{"formula": "TaRhP", "sg": "Pnma", "case": "As substituting for P, 1 in 8", "xc": "HSE06", "density of electronic states g(E) within roughly 0.4 eV on either side of the Fermi level [states/eV per atom]": 0.372}
{"formula": "Mg4Au3Ge", "sg": "C2/m, #12", "xc": "r2SCAN", "cell volume per atom [Å³/atom]": 17.7}